Computed values

DFT (r2SCAN) predicts that the neutral Fe vacancy (V_{Fe}) in Fe3CrNb2 [R-3m] (24 atoms per supercell) (remark: doubtful) has a mean outward shift of the defect site's first shell of neighbours of -0.039 Å and a largest shift of a host atom of 0.145 Å.

hybrid DFT (HSE06) gives a S-for-As substitution (S_{As}) in Ba4AsSe2Cl [P2/m] (sublattice concentration 1/4) a calculated widest gap near the Fermi level of 1.025 eV and a calculated gap between filled and empty levels of 0.000 eV.

DFT (PBEsol) gives Pt substituting for Ag in Ag2CO3 [P21/m] (1 in 12) a substitution energy of 1.23 eV.

optB88-vdW gives Al2Pd [Pnma] a density of states within about 0.4 eV of the Fermi level of 0.242 states/eV per atom.